formula & symmetry & method & remark & result \\
\hline
orthorhombic AlHoNi4 & #65 & r²SCAN & - & energy released on reaction with solid magnesium 0.15 eV per Mg atom; mass of Mg taken up in step 1 relative to initial sample mass 3.6 % \\
cubic Hg2OZr6 & #225 & r²SCAN & the crystal is unstable & energy released on reaction with solid magnesium 1.13 eV per Mg atom \\